Task: estimate the CCSD(T)//ωB97X-D3(BJ) result for the electron-induced dipolar dissociation of gaseous GeH2(C2H4) into H⁻ and GeH(C2H4)⁺ (remark: not checked against measurements).
Answer: thermochemical reaction threshold ΔE(0 K) 9.12 eV

Task: estimate the PBE0-D3(BJ)//ωB97X-D3(BJ) result for the gas-phase dissociative electron attachment e⁻ + B(CH2Ph)Cl2 → B(CH2Ph)Cl⁻ + Cl (remark: not checked against measurements).
Answer: thermochemical reaction threshold ΔE(0 K) 4.49 eV